First-principles data

- free pair of neutral potassium and palladium atoms, lowest state found, E(AB) − E(A) − E(B): scalar-relativistic Hartree-Fock (remark: not checked against measurements) interatomic potential energy U(r) at r = 2 Å 1.988 eV, interatomic potential energy U(r) at r = 2.2 Å 0.902 eV
- polar Pca2₁ phase of ZrO$_2$ with 6.25 cat.% Ge, (111) film, -2% biaxial strain, one Zr$_{30}$Ge$_2$O$_{64}$ SQS, lowest-barrier unconstrained switching path found, 32 f.u.: DFT-LDA (remark: not checked against measurements; the path passes a structure below both polar states; its saddle is one of uniform reversal) polarisation switching barrier 1.2 meV per formula unit
- H-containing amorphous SiOCN (11 at.% H, simulated as Si$_{40}$O$_{40}$N$_{18}$C$_{10}$H$_{14}$), one NH3 molecule, most favorable site in one cell, center to nearest glass atom 2.18 Å before insertion, shortest contact after insertion 2.12 Å for N–H: rev-vdW-DF2 on r2SCAN+rVV10 geometries (remark: not checked against measurements; the glass is a bond-switching model) dissolution energy (referenced to the free gas, negative if favorable) -0.63 eV
- short-circuited TiN(111)/wz-AlN(0001)/TiN(111) heterostructure with each electrode terminated by its N plane, 8 cation layers thick, rock-salt TiN strained to match the film, abrupt interfaces, single domain: TASK on r2SCAN+rVV10 geometries (remark: the same calculation in r2SCAN+rVV10 missed its lab check; an electrode reconstructed; sensitive to the k-mesh; includes any change in the interface's bonding) change in electron Schottky barrier height on polarization reversal (P away from minus toward the electrode) -0.52 eV